First-principles data

protolysis WO2Cl2 + HN(CH3)2 → WO2(N(CH3)2)Cl + HCl (gas phase); transition-state theory with Eckart tunneling on PBE0-D3(BJ)//ωB97X-D3(BJ) (remark: the same calculation in ωB97M-V missed its lab check on rates); log10 k_HPL at 100 °C (k in cm³/molecule/s): -18.9; log10 k_HPL at 200 °C (k in cm³/molecule/s): -18.0; log10 k_HPL at 300 °C (k in cm³/molecule/s): -17.4; log10 k_HPL at 400 °C (k in cm³/molecule/s): -16.9
the aqueous cleavage of the Si-C bond of Si(OH)F2-CH3 (a cluster model of a low-k organosilicate) by water (helped by ethylenediamine), 3 further explicit waters, etchant at 1 mol/L, associative path; r2SCAN-D4/SMD//B3LYP-D4 (remark: this method missed its lab check; the change with temperature is unreliable); log10 of the Eyring rate constant per bond (s⁻¹) at 80 °C and 1 M etchant: -6.9
the aqueous cleavage of the Si-N bond of Si(NH2)F2-N(SiH3)2 (a cluster model of silicon nitride) by H2PO4⁻, 3 further explicit waters, etchant at 1 mol/L, associative path; ωB97M-V/C-PCM//B3LYP-D4 (remark: this method missed its lab check; rough, as its top isn't a saddle; ωB97M-V's Si-N barriers are far below those from measured etch rates); largest free energy barrier at 25 °C measured from the reactants or any preceding minimum: 31.7 kJ/mol; log10 of the Eyring rate constant per bond (s⁻¹) at 25 °C and 1 M etchant: 7.2
Si3H8(ads) → SiH3SiH2SiH2(ads) + H(ads) on C54 TiSi2(111) (Si termination, N(CH3)2 precoverage 3.7 nm⁻²), surface cell area 1.36 nm²; optB88-vdW//rev-vdW-DF2 (remark: the same calculation in rev-vdW-DF2 missed its lab check on clean surfaces' barriers; the layer rearranges into a higher form than its reference, and a lower one may exist; an adsorbed state may be short-lived; the surface itself rearranges); activation energy of the reverse reaction from the separately adsorbed products: 1.22 eV
TiB2 (P6/mmm, #191), vacancy-mediated hafnium diffusion, on the Ti sublattice, in a pair with one Ti vacancy; PBEsol on r2SCAN geometries (remark: not checked against measurements; may not be converged with the cell's size); impurity–vacancy binding energy (positive if attractive): 0.04 eV
β-Si3N4(0001) with 6.0 NH2 and 6.0 NH per nm², Si atom (in H5N2Si; bonded to 2 H and N, and to N of the surface) of the adsorbed product of the step N-SiH2Cl* + N2H4 → N-SiH2(NHNH2)* + HCl (earlier: SiH2Cl2 binds at N-H and loses Cl as HCl), coverage 0.67 per nm²; r2SCAN ΔSCF on r2SCAN+rVV10 geometries (remark: not checked against measurements; the product may have lower forms); Si 2p3/2 binding energy minus that of Si coordinated by 2 H and 2 Cl in gas-phase SiH2Cl2: -3.62 eV; initial-state Si 2p3/2 binding-energy shift vs. Si bound to 2 H and 2 Cl in SiH2Cl2(g): -2.51 eV; final-state (relaxation) contribution to the Si 2p3/2 binding-energy shift vs Si bound to 2 H and 2 Cl in gaseous SiH2Cl2: -1.11 eV
fcc Cu Σ13 (320)[001] symmetric tilt GB with B at the boundary, at interstitial sites, 4.34 atoms nm⁻² of solute; LAK + Landauer transport (remark: the same calculation in r2SCAN missed its lab check on pure metals' clean boundaries; may not be converged); segregation-induced change in GB specific resistance: 0.217 fΩ m²; ASR (area-specific resistance): 0.337 fΩ m²; average electron reflection coefficient: 28.1 %; Landauer–Büttiker conductance per unit area: 0.8349 ×10¹⁵ S/m²
aqueous conversion of [Zr(C9H6NO)(OH)3(H2O)] (distorted octahedral, singlet, ligand bound by 1 phenolic O and 1 ring N) to [Zr(C9H6NO)(OH)3(H2O)2] (octahedral, singlet, ligand bound by 1 phenolic O), balanced by liquid water; ligand, in any protonation state: 8-hydroxyquinolinate; ωB97M-V/SMD//B3LYP-D4 with no outer waters (remark: not checked against measurements); ΔG° at 25 °C: 34.7 kJ/mol
bare alpha-Al2O3(0001), reaction Al* + 3 HCl(g) + 2 NMe3(g) → Al vacancy holding 3 H + AlCl3(NMe3)2(g) at a top Al atom (originally bonded to 3 O), 1.37 nm² surface cell; r2SCAN+rVV10 (remark: not checked against measurements); net reaction energy per atom removed: -4.11 eV
Si(100)-(2×1) passivated with one Cl per dimer atom (two per dimer), etch step (*Si)SiCl3 + Br(g) → *Si• + SiBrCl3(g) (Br• breaking the last Si-Si back bond; once the site has reacted with 2 Cl2), 1.18 nm² surface cell; RPBE//r2SCAN+rVV10 (remark: not checked against measurements; includes the strain of a crowded layer; its electronic state is in doubt); desorption energy of the gaseous reaction product: -0.19 eV
substitutional Co on the Al site at the Σ7(321)[-111] symmetric tilt grain boundary in CsCl-type NiAl, 1.09 solute atoms/nm²; PBEsol + Landauer transport (remark: the same calculation in r2SCAN missed its lab check on pure metals' clean boundaries; what a magnetic solute adds depends strongly on the functional; may not be converged); segregation-induced change in GB specific resistance: 0.063 fΩ m²; ASR (area-specific resistance): 0.772 fΩ m²; average electron reflection coefficient: 44.7 %; Landauer–Büttiker conductance per unit area: 0.5791 ×10¹⁵ S/m²
6-atom Co nanocluster on the (101) face of α-cristobalite SiO2 carrying 2.4 Me3SiO groups/nm² and 2.4 OH groups/nm², lowest-energy structure found, unreacted with the surface; r2SCAN+rVV10 (remark: this method missed its lab check; may include a change of the surface itself; an atom lies within the surface; rests on an intact structure that is metastable against reacting with the surface; the reference is hcp Co, though this method puts fcc lower); per-atom energy with the bulk metal as zero: 2.27 eV
wurtzite GaN (P63mc, #186), magnesium at the gallium position next to a vacant gallium site, N↑ − N↓ equivalent to 0 μB at q = 0 and 1 μB at q = -1, higher-lying local minimum at q = -1; HSE06 (remark: a lower electronic state was found; such values missed their lab check); emission bandwidth at 0 K for hole capture by a center of charge -1: 0.49 eV
Re (P63/mmc), C migration by the interstitial mechanism, at the highest saddle for diffusion in three dimensions, C next to 4 Re; r²SCAN (remark: rough, from a coarse k-mesh); relaxation volume: 10.1 Å^3
CdI2-type HfS2, ruthenium at an interstitial site; DD-RSH-CAM (remark: a lower state may be missing; less sure for a partly filled d or f shell; this method missed its lab check); (2+/0) defect level above the top of the valence band: 1.71 eV; (2+/0) defect level below the bottom of the conduction band: 0.35 eV
Cu substituting for Si at the coincidence interface of Si-terminated NiSi2(111) with N-terminated TiN(111), one solute atom per 0.88 nm², matched at 7:12 surface cells, rotated by 10.9°, TiN strained by -2.8% and -2.8%; RPBE (remark: not checked against measurements; an idealized interface, with no sites tried inside the TiN); ΔE_seg for the lowest-energy segregation site, bulk NiSi2 substitutional reference (negative = attractive): 0.41 eV